First-principles data

[rev-vdW-DF2] Mo(NH2)Cl3 adsorbed on the Mo/N-terminated (001) surface of β-Mo2N: shortest bond from adsorbate Mo to surface Mo = 2.84 Å, shortest bond from adsorbate Cl to surface Mo = 2.49 Å, shortest bond from adsorbate N to surface Mo = 2.15 Å, longest Mo-Cl bond length within the adsorbate = 2.43 Å, Mo-N bond length within the adsorbate = 2.08 Å, N-H bond length within the adsorbate = 1.03 Å